Mg3RhSn2 (Immm) by r2SCAN => average Bader charge of Mg 1.54 e, average Bader charge of Rh -1.73 e, average Bader charge of Sn -1.45 e